1. amorphous In-Ga oxide (In:Ga = 2:1), O atom (bonded to 4 In; 3.27 Å from the defect) at two interstitial H from a split H2 (charge 0; as one H on metal and a hydroxyl; the metals nearest to either H are In at 1.8 Å, Ga at 2.6 Å, In at 2.7 Å, In at 2.7 Å and In at 2.8 Å): LAK on r2SCAN geometries (remark: such values missed their lab check; a learned potential made the glass) quadrupole coupling C_Q of ¹⁷O 2.85 MHz
2. a-InGaZnO (In:Ga:Zn = 2:3:1), O atom (bonded to 2 Ga and 1 Zn; 3.76 Å from the defect) at an O vacancy holding one H (charge +1; as H on metal; the missing O was bonded to 2 Ga and 1 Zn; nearest metals Ga at 1.7 Å, Zn at 2.2 Å, Ga at 2.2 Å, Zn at 2.8 Å and Ga at 3.2 Å): r2SCAN (remark: such values missed their lab check; a learned potential made the glass; includes a lasting rearrangement of the glass) quadrupole coupling C_Q of ¹⁷O 4.02 MHz, field-gradient asymmetry η 0.85
3. amorphous Ga2O3, O atom (bonded to 3 Ga at 1.81 to 2.09 Å), non-defective cell, melt-quench realization 8: HSE06 on r2SCAN geometries (remark: such values missed their lab check; a learned potential made the glass) quadrupole coupling C_Q of ¹⁷O -5.64 MHz
4. a-InGaZnO (In:Ga:Zn = 1:3:6), O atom (bonded to 1 In, 1 Ga and 2 Zn; 3.19 Å from the defect) at interstitial H (charge -1; as H on metal; nearest metals Zn at 1.7 Å, Zn at 1.8 Å, Zn at 1.9 Å, Zn at 2.4 Å and Ga at 3.1 Å): HSE06 on r2SCAN geometries (remark: such values missed their lab check; a learned potential made the glass; usually not the lowest form at this charge; includes a lasting rearrangement of the glass) quadrupole coupling C_Q of ¹⁷O 2.18 MHz